According to BEEF-vdW on rev-vdW-DF2 geometries, an ordered monolayer of the carboxylic acid C13H10O2 (R-COOH → RCOO* + H*, R = biphenyl-4-yl, H* on a surface anion) on unmodified ZrO2(-111) in the monoclinic phase (molecular coverage 4.51 nm⁻², 2 per periodic cell) (remark: this kind of calculation missed its lab check; such changes were mostly too negative) has a change in work function on coating (the step in the vacuum level, with no band bending) of -1.87 eV.

According to DFT (r2SCAN), an In atom (bonded to 4 O and 1 H; to 5 O without the defect; 2.37 Å from the defect) at an O vacancy holding one H (charge +1; as H on metal; the missing O was bonded to 4 In; nearest metals In at 2.0 Å, In at 2.3 Å, In at 2.4 Å, In at 2.8 Å and In at 4.0 Å) in am-In2O3 (remark: such values missed their lab check, which had only other elements; a learned potential made the glass) has a quadrupole coupling C_Q of ¹¹⁵In of -234 MHz and a field-gradient asymmetry η of 0.19.

At the r²SCAN on HSE06 geometries level, F on O's site next to La on Zr's site in ZrSiO4 in I41/amd (charge -1, spin 1/2, about Cs symmetry, nucleus: O with 1 Si at 1.60 Å, 1 Zr at 2.19 Å and 1 La at 2.32 Å, 2.19 Å from the atom with the most spin) (remark: this charge is never the stable one) shows a quadrupole coupling eQVzz/h of ¹⁷O of -2.72 MHz and a net spin on the atom (in its Voronoi cell) of 0.008 electrons.

At the DFT (r2SCAN) level, Mg on Si's site next to Ti on Si's site in 4H-SiC in P63mc (4H polytype, charge -1, C1 symmetry, local vibrational mode: the 3rd highest of 4, mostly of atoms other than the defect's Mg, in a phonon gap) (remark: its lab check passed, but had no case like this) shows a harmonic wavenumber of 678 cm-1, a harmonic wavenumber (²⁶Mg in place of ²⁴Mg at the defect's Mg) of 676 cm-1 and a harmonic wavenumber (¹³C in place of ¹²C at a C 2.06 Å from the defect's Mg) of 662 cm-1.

At the DFT-PBEsol level, a 6-atom Bi cluster on Ag(111) (unreacted with the surface) (remark: the same calculation in r2SCAN+rVV10 missed its lab check; a larger cell may hold a lower, longer shape) shows an energy of the heaped or upright form less the flat-lying form of 2.00 eV.

At the LAK on r²SCAN geometries level, an O atom (bonded to 2 Ga and 1 Zn; 3.16 Å from the defect) at an O vacancy holding one H (charge +1; as H on metal; the missing O was bonded to 2 Ga and 1 Zn; nearest metals Ga at 1.8 Å, Zn at 2.0 Å, Ga at 3.1 Å, Ga at 3.5 Å and Zn at 3.6 Å) in a-Ga-Zn-O (cation ratio Ga:Zn = 1:1) (remark: such values missed their lab check; a learned potential made the glass; the sign means little, as η is near 1) shows a quadrupole coupling C_Q of ¹⁷O of -4.63 MHz.

At the RPBE//r²SCAN+rVV10 level, the reaction Hf(OCH3)4* → Hf vacancy + Hf(OCH3)4(g) at a top Hf atom (originally bonded to 6 F) on HfF4(-111) slab (1.78 nm² surface cell) (remark: not checked against measurements; a state may be metastable) shows a desorption energy of the etch product of 0.99 eV.

At the r²SCAN on r²SCAN+rVV10 geometries level, an N atom (bonded to H and 2 C, and to Hf of the surface; donating an H bond to O) of intact adsorbed HNMe2 on HfO2(001) (monoclinic, fluorinated, bridging F: 7.6 nm⁻²) (adsorbed at a surface density of 0.95 × 10¹⁴ per cm²) (remark: one of several forms of this termination; the surface is metastable, as it has a lower form) shows a Bader charge of N (ground state) of -1.20 e, a Bader charge of N (with the core hole, counting its charge) of -1.22 e and an adsorbate's gain of Bader electrons with the core hole (which overstates the charge transfer) of 0.18.

According to HSE06 ΔSCF on r²SCAN geometries, an O atom (neighbours Ga at 1.86 Å (which has 4 O), Ga at 1.87 Å (4 O), Ga at 1.88 Å (4 O); 3.59 Å from the defect) at an O vacancy holding one H (charge +1; as H on metal; the missing O was bonded to 2 Ga and 1 Zn; nearest metals Zn at 1.7 Å, Ga at 1.8 Å, Ga at 3.1 Å, Ga at 3.3 Å and Ga at 3.3 Å) in a-Ga-Zn-O (cation ratio Ga:Zn = 2:1) (remark: not checked against measurements; a learned potential made the glass; without the cell's charged background, about 0.2 eV higher per unit of positive charge) has a core-level O 1s binding-energy shift (relative to its element's mean in the defect-free film) of 0.90 eV.

According to DFT (r2SCAN), anatase TiO2 (I41/amd) with Zr on 3.12% of the Ti sites (9.1×10²⁰ cm⁻³) (periodic array of neutral dopants, at the undoped r2SCAN lattice, no spin-orbit coupling) (remark: the same calculation in HSE06 missed its lab check) has a calculated change in the band gap on doping (between the host-like band edges) of 0.032 eV.

According to DFT (r2SCAN), the 12 O atoms (those within 4 Å of the defect) at an O vacancy (charge 0; the missing O was bonded to 4 Zn; nearest metals Zn at 1.6 Å, Zn at 1.8 Å, Zn at 1.9 Å, Zn at 2.1 Å and Zn at 3.5 Å) in amorphous In-Zn oxide (In:Zn = 1:3) (remark: not checked against measurements; a learned potential made the glass) has a mean initial-state O 1s binding-energy shift (relative to the same atoms without the defect) of 0.15 eV.

According to r²SCAN-D4//ωB97X-D3(BJ), the gas-phase dissociative ionization e⁻ + VCl3(NMe2) → VCl3 + NMe2⁺ (rearranged) + 2 e⁻ (remark: not checked against measurements) has a thermochemical threshold energy at 0 K of 8.93 eV.

At the hybrid DFT (HSE06) level, the Ti adatom on freestanding monolayer 2H-WSe2 under 4% biaxial tensile strain (remark: depends on the cell's size; the same atoms are lower as another defect; not checked against measurements) shows a formation energy when neutral (from hcp Ti) of 2.59 eV.

At the DFT (r2SCAN) level, cubic BN (F-43m) with a 6.25% Si fraction on the B sublattice (5.3×10²¹ cm⁻³) (non-SOC calculation, ordered array of neutral impurities, host at its undoped r2SCAN lattice constants) (remark: the same calculation in HSE06 missed its lab check) shows an optical effective mass of the electrons of 0.466 m_e and a unscreened plasma energy of 3.96 eV.

According to DFT (r2SCAN), an O atom (bonded to 2 Ga and 1 Zn; 3.99 Å from the defect) at an O vacancy holding one H (charge -1; as H on metal; the missing O was bonded to 1 In and 2 Ga; nearest metals Ga at 1.8 Å, Ga at 2.0 Å, In at 2.5 Å, Zn at 3.3 Å and Ga at 3.4 Å) in amorphous InGaZnO_x (In/Ga/Zn molar ratio 1/4/1) (remark: not checked against measurements; a learned potential made the glass; it may ionize in a larger cell; metals trap two of the electrons, and in HSE06 such forms are almost never as stable as charge +1; without the cell's charged background, about 0.2 eV higher per unit of positive charge; with the core hole its sign may differ) has an initial-state O 1s binding-energy shift (relative to its element's mean in the defect-free film) of 0.11 eV and an initial-state O 1s binding-energy shift (relative to the same atom without the defect) of 0.07 eV.

According to r²SCAN+rVV10, one Kr atom in Ta2O5 in non-crystalline form (most stable location in one simulation box, center-to-nearest-atom distance in undisturbed glass: 2.34 Å, shortest contact: Kr···O 2.70 Å) (remark: not checked against measurements; a learned potential made the glass) has a solution energy (from the free gas, negative if bound) of 1.12 eV and a zero-point correction to the solution energy of 0.02 eV.

According to DFT-PBEsol, Zn_5/ML-MoSe2 (ML = monolayer) (most stable structure located, not reacted with the substrate) (remark: the same calculation in r2SCAN+rVV10 missed its lab check; a larger cell may hold a lower, longer shape) has a binding energy per atom against isolated adatoms (positive if bound) of 0.36 eV, an energy to detach one atom as an isolated adatom of 0.49 eV, an energy per atom relative to the bulk metal of 1.05 eV, a binding energy per atom against free atoms (positive if bound) of 0.53 eV and an energy to split into adsorbed clusters of 3 and 2 atoms of 0.67 eV.

At the hybrid DFT (HSE06) level, a Ga atom (bonded to 1 O at 1.85 Å and 2 As at 2.35 to 2.40 Å; 0.0 Å from the defect's centre; 1.1 Å into the GaAs from the interface) at a Ga dangling bond (backed by two As and one O) (charge +1; 1.1 Å into the GaAs from the interface) in a stack of Ga-terminated GaAs(001) capped with Al2O3 (remark: one small model of the interface) shows an intrinsic-atomic-orbital (IAO) charge of Ga (ground state) of 0.59 e.

According to RPBE, an isolated W adatom at the A step of stepped Zr(0001) (square microfacet) (remark: the same calculation in r2SCAN+rVV10 missed its lab check on barriers; the adatom is metastable, as it's lower once it enters or rearranges the surface; it may sink or react before it hops; the program warned about an electronic state; the slab's magnetism may be an artefact) has a hopping barrier on the upper terrace of 0.263 eV, a barrier for descending the step by a hop, from its upper edge of 0.128 eV, a Ehrlich-Schwoebel barrier by a hop (descent saddle less terrace saddle) of -0.749 eV, a barrier for descending the step by exchange, from its upper edge of 0.000 eV and a Ehrlich-Schwoebel barrier by exchange (descent saddle less terrace saddle) of -0.876 eV.

At the DFT (r2SCAN) level, In on Ta's site in TaB2 in P6/mmm shows a Bader charge of In of 1.37 e, a magnetic moment of In of 0 μB, a relaxation volume of 4.6 Å³, a shortest In-B distance of 2.47 Å and a shortest In-Ta distance of 3.09 Å.

According to r²SCAN with HSE06 band edges, interstitial W in InAl3As4 in P-43m (an ordered alloy, in the growth that favours it most, with chemical potentials relative to the elements of 0 eV for W) (remark: a lower state may be missing; the defect may not keep this charge in a larger cell; not checked against measurements) has a formation energy with Fermi level at valence band top (charge -1) of 7.26 eV.

At the ωB97X-D3(BJ) level, W(NH2)3Br2 + NH3 → W(NH2)4Br + HBr (gas-phase protonolysis) shows a W-N distance (new bond in the first product) of 1.95 Å, a W-N Mayer bond order (new bond in the first product) of 1.20, a Hirshfeld charge on the W in the first product of 0.62 e, a H-Br distance (new bond in the second product) of 1.42 Å and a H-Br Mayer bond order (new bond in the second product) of 0.99.

According to HSE06 on r²SCAN geometries, a Zn atom (neighbours O at 1.88, 1.94, 1.97 and 2.07 Å; nearest metal Zn at 2.65 Å; 2.69 Å from the defect) at interstitial H (charge +1; as a hydroxyl; nearest metals Zn at 2.5 Å, In at 2.7 Å, Zn at 2.7 Å, In at 2.8 Å and Ga at 3.1 Å) in amorphous In-Ga-Zn oxide (In:Ga:Zn = 2:3:1) (remark: such values missed their lab check; a learned potential made the glass; includes a lasting rearrangement of the glass) has a quadrupole coupling C_Q of ⁶⁷Zn of 17.7 MHz and a field-gradient asymmetry η of 0.17.

At the DFT (r2SCAN) level, Cl grain boundary diffusion along the Σ9 (114)[1-10] symmetric tilt boundary in fcc Cu (remark: this method missed its lab check; may depend on the cell's width) shows an activation energy in the easiest direction minus the bulk's of -0.40 eV and an activation energy in the easiest direction minus the bulk's, plus the segregation energy of -0.96 eV.

According to rev-vdW-DF2, an ordered monolayer of the sulfonic acid C10H5F17O3S (R-SO3H → RSO3* + H*, R = 1H,1H,2H,2H-perfluorodecyl, H* on a surface anion) on bare rutile TiO2(110) (2.09 molecules per nm², 2 per cell) (remark: sensitive to the slab's thickness) has a number of gauche bonds in the tails of 0 per cell, a mean number of bonds to the surface of 2 per molecule and a mean bond length from the molecule's O to the surface's Ti of 2.12 Å.

According to hybrid DFT (HSE06), vanadium incorporated on the hafnium sublattice in tetragonal HfSiO4 in I41/amd (charge -1, spin 1, about Cs symmetry, nucleus: V with 7 O at 2.01 to 2.28 Å, part of the defect and with the most spin) (remark: transition-metal guests' couplings missed their lab check; the orbital term is left out, and may be large) has an isotropic ⁵¹V hyperfine coupling a of -152 MHz and an axial ⁵¹V hyperfine coupling b (A∥ = a + 2b) of 35.4 MHz.

According to r²SCAN+rVV10, BCl3 on a 2×2 GaAs(100) surface terminated in As dimers, one H per dimer (associative (non-dissociative) adsorption at 0.78 nm⁻²) has a shortest bond from adsorbate B to surface As of 2.13 Å and a largest change in B-Cl bond length on adsorption of 0.129 Å.

According to HSE06 on r²SCAN geometries, a Zn atom (bonded to 4 O; 3.29 Å from the defect) at an O vacancy with one H 2.7 Å away (charge -1; as H on metal; the missing O was bonded to 1 Ga and 2 Zn; the metals nearest to the vacant site are Ga at 1.4 Å, Zn at 1.8 Å, Ga at 2.9 Å, Zn at 3.4 Å and Ga at 3.7 Å) in amorphous InGaZnO4 of low density (5.53 g/cm³) (remark: such values missed their lab check; a learned potential made the glass; metals trap two of the electrons, and in HSE06 such forms are almost never as stable as charge +1) has a quadrupole coupling C_Q of ⁶⁷Zn of 29.4 MHz.

According to rev-vdW-DF2, the reaction Ru(hfac)2(CO)2* → Ru(CF3C(O)CC(CF3)O)(hfac)(CO)2* + H* on Ru(0001) precovered with 12.6 Si per nm² (1.59 nm² cell, hfac: hexafluoroacetylacetonate) (remark: this method missed its lab check on clean surfaces' barriers; the layer has a lower arrangement that the search missed; the layer rearranges into a lower form than its reference; the search may have missed a lower arrangement of the layer; the clean surface was searched harder than the layer) has an energy of the transition state less that on the clean surface, both relative to the gas of 1.56 eV.

According to hybrid DFT (HSE06), chlorine substituting for oxygen in amorphous indium gallium zinc oxide (In:Ga:Zn = 1:2:1) (remark: a learned potential made the glass; not checked against measurements; the sites that gave a value needn't be typical) has a standard deviation over sites of the Fermi level, counted upwards from the conduction band minimum, at which the ion takes two electrons and parts into a neutral O vacancy and a distant ion (charge +1) of 0.39 eV.

At the DFT (r2SCAN) level, an O atom (bonded to 1 Ga and 3 Zn; 2.80 Å from the defect) at an O vacancy holding one H (charge +1; as H on metal; the missing O was bonded to 1 Ga and 3 Zn; nearest metals Zn at 1.6 Å, Ga at 2.3 Å, Zn at 2.5 Å, Ga at 3.0 Å and Zn at 3.2 Å) in amorphous In-Ga-Zn oxide (In:Ga:Zn = 1:3:6) (remark: not checked against measurements; a learned potential made the glass; without the cell's charged background, about 0.2 eV higher per unit of positive charge; with the core hole its sign may differ) shows an initial-state O 1s binding-energy shift (relative to its element's mean in the defect-free film) of 0.34 eV and an initial-state O 1s binding-energy shift (relative to the same atom without the defect) of -0.05 eV.

At the PBEsol ΔSCF on r²SCAN+rVV10 geometries level, a surface Si atom (bonded to 3 Si, and to F of the adsorbate; 2.0 Å below the adsorbate-free surface's top heavy atom) beside reacted F2 (split into CH3F (with CH3 from the slab, with no bond to the surface) and F (on Si)) on Si(111)–CH3 (one Si–CH3 bond on each surface Si) (adsorbed at a surface density of 0.87 × 10¹⁴ per cm²) (remark: other products may be lower) shows a core-level Si 2p3/2 binding energy (from the vacuum level of the adsorbate-free surface, calibrated to one measured line) of 104.24 eV and a core-level Si 2p3/2 binding-energy shift (relative to the substrate's own line) of 1.03 eV.